Simulation summary

We ran r²SCAN, with independent particles on monoclinic PdAuTe₄ in #10 and found that its film's extinction coefficient k at 193 nm is 1.48 and its film's refractive index n at 193 nm is 1.46. When rhombohedral Ti₂In₂N in #166 is calculated with r²SCAN, with independent particles, the film's extinction coefficient k at 193 nm is 2.04 and the film's refractive index n at 193 nm is 1.19. When triclinic Mg₃Ga₄O₉ in #2 is calculated with r²SCAN with the gap of HSE06, with independent particles, the film's extinction coefficient k at 193 nm is 0.29 and the film's refractive index n at 193 nm is 1.92. When tetragonal PrZn₂Ge₂ in #139 is calculated with r²SCAN, with independent particles, the film's extinction coefficient k at 193 nm is 2.41 and the film's refractive index n at 193 nm is 0.87. When orthorhombic MnIrSi in #62 is calculated with r²SCAN, with independent particles, the film's extinction coefficient k at 193 nm is 1.81 and the film's refractive index n at 193 nm is 2.05. We ran r²SCAN, with independent particles on orthorhombic Zr₃CBi in #63 and found that its film's extinction coefficient k at 193 nm is 2.38, its film's refractive index n at 193 nm is 1.86 and its thickness for an optical density of 3 at 193 nm is 44 nm. We ran r²SCAN, with independent particles on orthorhombic MgAg₃Sn in #63 and found that its film's extinction coefficient k at 193 nm is 1.43, its film's refractive index n at 193 nm is 0.88 and its thickness for an optical density of 3 at 193 nm is 80 nm. We ran r²SCAN+rVV10 with the gap of HSE06, with independent particles on cubic TiV₂O₄ in #227 and found that its film's extinction coefficient k at 193 nm is 0.18 and its film's refractive index n at 193 nm is 2.16.